First-principles data

lanthanum chromium oxide LaCrO3 (No. 62), share: 15; HSE06 with 15% exact exchange; band gap calculated using HSE06 with 15% Hartree–Fock exchange: 3.21 eV; vs measured: band gap = 3.21 eV (powder)